First-principles data

bare silicon (001) surface with a 2×1 reconstruction, gain peak (mostly the symmetric N-H stretch of NH2 bonded to Si) in the infrared difference spectrum (after less before, reacting groups only, field normal to the surface, 20 cm-1 line width) of the step NH3(g) → NH2* + H* (at the two atoms of one dimer (bare Si and bare Si)), lateral cell size 2.4 nm² | r2SCAN+rVV10 (remark: not checked against measurements; this method's intensities are noisy on Si and Ge, and weak ones by twofold or more; the product may have lower forms) | infrared intensity gained (per cell, as that of one line of the same height): 3.6 km/mol
hydroxylated (101) face of α-cristobalite SiO2 with 4.9 OH nm⁻² present as single silanols, gain peak (mostly the C-H stretch of CH bonded to two C and Ru) in the infrared difference spectrum (after less before, reacting groups only, field normal to the surface, 20 cm-1 line width) of the step O-H* + RuCp2 → O-Ru(C5H5)* + CpH, lateral cell size 1.6 nm² | r2SCAN+rVV10 (remark: not checked against measurements; the product may have lower forms) | infrared intensity gained (per cell, as that of one line of the same height): 1.9 km/mol
OH-terminated monoclinic HfO2(001) (7.6 bridging OH nm⁻²), gain peak (mostly the O-H stretch of hydrogen-bonded OH bonded to two Hf; the higher in wavenumber of 2 such) in the infrared difference spectrum (after less before, reacting groups only, field normal to the surface, 20 cm-1 line width) of the step O-H* + HfCl4 → O-HfCl3* + HCl, lateral cell size 1.1 nm² | r2SCAN+rVV10 (remark: not checked against measurements; the product may have lower forms) | infrared intensity gained (per cell, as that of one line of the same height): 4.5 km/mol
β-Si3N4(0001) with 6.0 NH2/nm² and 6.0 NH/nm², gain peak (mostly the scissor of NH2 bonded to Si) in the infrared difference spectrum (after less before, reacting groups only, field normal to the surface, 20 cm-1 line width) of the step Mo(CO)6 → Mo(CO)5* + CO, lateral cell size 1.5 nm² | r2SCAN+rVV10 (remark: not checked against measurements; the product may have lower forms) | infrared intensity gained (per cell, as that of one line of the same height): 30 km/mol
Ge(100)-(2×1), with one H on each dimer atom, gain peak (mostly the antisymmetric C-H stretch of CH3 bonded to Si) in the infrared difference spectrum (after less before, reacting groups only, field normal to the surface, 20 cm-1 line width) of the step Ge-H* + SiMe3(NMe2) → Ge-SiMe3* + HNMe2, 1.3 nm² cell | r2SCAN+rVV10 (remark: not checked against measurements; this method's intensities are noisy on Si and Ge, and weak ones by twofold or more; the product may have lower forms) | infrared intensity gained (per cell, as that of one line of the same height): 13 km/mol